MnN3Sr3 in P63/m; r2SCAN meta-GGA; calculated energy gap: 0.0 eV
AsCs2Tl in P21/m; r2SCAN meta-GGA; lattice parameter a: 8.269 Å; length of lattice vector b: 5.095 Å; lattice parameter c: 8.507 Å; lattice angle β of the conventional cell: 112.0 degrees
1T-Se2Ti, Pb-for-Ti substitution, 1 out of 9; vdW-DF-C09; electronic DOS in a window of about ±0.4 eV centered on the Fermi energy: 0.364 states/eV per atom
(0001) Al4Cu2Fe surface in R-3m, 13.2 Å thick film; r2SCAN meta-GGA; calculated energy gap: 0.0 eV
As2BaIr, (001)-oriented slab, ~11 Å thick, indexed on the ordered crystal's axes; r2SCAN meta-GGA; electronic DOS in a window of about ±0.2 eV centered on the Fermi energy: 0.550 states/eV per atom
(100) ThCr2Si2-type GdIr2Si2 surface, 8.1 Å thick film; v2-sregTM (remark: not the ground state); WF: 4.4 eV
Co4Fe, (0001)-oriented slab, approx. thickness: 8 Å, orientation: {111} (parent cubic basis); rev-vdW-DF2+SOC; total magnetic moment per atom: 1.9 Bohr magnetons per atom
(010) Ga2MgZn6 surface in Immm, 14.9 Å thick film; BLYP (remark: doubtful: it includes the strain energy of another functional's geometry); specific surface energy: 0.6 J/m²